Formula  Symmetry  Case  Theory  Remark  Result
zinc blende cadmium selenide  F4̄3m  point defect Sn_Cd, 1 in 16  GAM  doubtful: it includes the strain energy of another functional's geometry  ΔE_sub 0.79 eV
FrAgGeF₆  P312  neutral point defect Agᵢ, 27-atom cell  DFT-PBEsol  -  calculated max. energy gap near EF 1.354 eV; calculated gap between the highest occupied and lowest unoccupied levels 0.000 eV
GaGeSb  P3̄m1  point defect Si_Ge, 1 in 8  DFT-HSE06  -  ΔE_sub 0.20 eV
NbMnFeAl  F4̄3m  -  DFT-PBEsol  -  elastic Debye temperature θD 552.3 K
TiCu₂Al  Fm3̄m  point defect Si_Al, 1 in 8  mBEEF  doubtful: it includes the strain energy of another functional's geometry  ΔE_sub 0.88 eV
Sc₂NiAl₄Ge₂(101) surface  I4/mmm  7.8 Å film  DFT (LDA)  doubtful  density of states N(E) averaged over approximately EF ± 0.2 eV 0.472 states/eV per atom
AlGa3Se6  Cm  -  DFT-PBEsol  -  average volume per atom 27.5 Å^3/atom
Mg₄Cd₄S₂AsTe₅  C2  far pair  PET-OMat-S (machine-learned potential)  -  E(pair) − E(isolated defects) 0.604 eV
FePd₂Ni₅(100) surface  I4/mmm  7.3 Å film  MACE-MPA-0 (machine-learned potential)  -  E_surf 2.06 J/m²
TiMo5IrAg  Pmm2  neutral Ag vacancy, 32-atom cell, from the pure elements  SevenNet-0 (machine-learned potential)  -  E_f 0.90 eV
LaAuCu₂  Cmcm  -  AM05  -  calculated electronic band gap 0.00 eV
Hf6Zr2N  Fm-3m  -  rev-vdW-DF2  -  density of states N(E) averaged over approximately EF ± 0.4 eV 1.060 states/eV per atom